{"formula": "tetragonal AuSn₅Sb₄(100) surface", "sg": "I4/mmm", "case": "film 6.4 angstroms in thickness", "xc": "r²SCAN+SOC", "remark": "doubtful", "density of states within about 0.2 eV of the Fermi level [states/eV per atom]": 0.432}
{"formula": "orthorhombic ordered PbS₀.₈Te₀.₂", "sg": "Immm", "xc": "vdW-DF3-opt1", "remark": "doubtful: it includes the strain energy of another functional's geometry", "formation energy [eV per atom]": -0.6}
{"formula": "rhombohedral RbNaLiAsCl₆", "sg": "R3", "xc": "r²SCAN", "energy of mixing from RbLi2AsCl6 and RbNa2AsCl6 in the R-3 structure [meV/atom]": 4.257}
{"formula": "cubic Cr₆AlP", "sg": "Pm-3", "case": "neutral chromium on the aluminum site (Cr_Al), 32-atom supercell, elemental reference states", "xc": "LAK", "remark": "doubtful: it includes the strain energy of another functional's geometry", "formation energy [eV]": 1.9}